{"formula": "tetragonal Ru2Al3", "sg": "I4/mmm", "case": "substitutional In impurity at the Al site (next to 9 Al and 5 Ru), 1 in 27", "xc": "DFT-r2SCAN", "substitution energy E_sub [eV]": 1.96}
{"formula": "(11-20)-oriented rhombohedral WSiC2 surface", "sg": "R3m", "case": "7.8 Å film", "xc": "DFT-r2SCAN", "DOS within ~0.2 eV of E_F [states/eV per atom]": 0.392}
{"formula": "(001)-oriented tetragonal RuO2 surface", "sg": "P42/mnm", "case": "7.8 Å film", "xc": "MACE-MPA-0 (machine-learned potential)", "surface energy σ [J/m^2]": 1.71}
{"formula": "monoclinic FeNiI4", "sg": "P21/m", "case": "2D sheet, 1 layer", "xc": "rVV10", "formation energy [eV/atom]": -0.35}
{"formula": "tetragonal AgCdSb3", "sg": "I4mm", "case": "2D sheet, 3 layers", "xc": "DFT (LDA)", "remark": "doubtful", "workfunction [eV]": 4.84}
{"formula": "cubic ordered SrSe0.75S0.25", "sg": "Pm-3m", "xc": "PET-OMAD-S+D3(BJ) (machine-learned potential)", "polycrystalline shear wave velocity [km s⁻¹]": 2.554, "θ_D from elastic constants [K]": 278.5}
{"formula": "rhombohedral Sb", "sg": "R-3m", "case": "neutral single vacancy, 32-atom cell, from the pure elements", "xc": "DFT-PBE", "remark": "doubtful: it includes the strain energy of another functional's geometry", "energy of formation [eV]": 1.11, "lab value": "Sb (rhombohedral, R-3m): vacancy formation energy 1.4 eV"}
{"formula": "Cd5SSe2Te2", "sg": "Cm", "xc": "DFT-PBE", "mean atomic volume [Å3/atom]": 31.4}
{"formula": "(0001)-oriented rhombohedral Ag3AuS2 surface", "sg": "R32", "case": "11.0 Å film", "xc": "LAK", "remark": "doubtful: it includes the strain energy of another functional's geometry", "surface energy σ [J/m^2]": 0.65}
{"formula": "tetragonal CaIn2Si2", "sg": "P4mm", "case": "substitutional La impurity at the Ca site, 25% La", "xc": "optB88-vdW", "DOS within ~0.4 eV of E_F [states/eV per atom]": 0.219}
{"formula": "HfZrTi2O8", "sg": "Pm", "xc": "DFT-PBE", "remark": "doubtful: it includes the strain energy of another functional's geometry", "formation energy [eV/atom]": -3.15}
{"formula": "Pb3Si2C3", "case": "neutral C vacancy (site 2 of 3) in a sheet, 32-atom cell", "xc": "DFT-PBE", "remark": "doubtful", "workfunction [eV]": 4.09}
{"formula": "trigonal MoVS2Te2", "sg": "P3m1", "case": "neutral Te vacancy (next to 3 Mo), 24-atom cell", "xc": "DFT (LDA)", "DOS within ~0.4 eV of E_F [states/eV per atom]": 0.542, "spin polarisation of the electronic states near the Fermi level [%]": -11.66, "total magnetic moment per cell [Bohr magnetons]": 2.716, "maximum atom-resolved spin moment [Bohr magnetons]": 0.580}
{"formula": "LuNbO4", "sg": "P2/c", "case": "(001) surface, 5.2 Å film", "xc": "r²SCAN+rVV10", "calculated lowest direct bandgap [eV]": 4.420}
{"formula": "rhombohedral BaTiO3", "case": "neutral Ba vacancy, 35-atom cell, from the pure elements", "xc": "DFT-PBEsol", "remark": "doubtful: it includes the strain energy of another functional's geometry", "energy of formation [eV]": 9.36}
{"formula": "(110)-oriented tetragonal ZrCrRu2 surface", "sg": "P4/mmm", "case": "4.5 Å film", "xc": "DFT-PBE", "surface energy σ [J/m^2]": 1.85}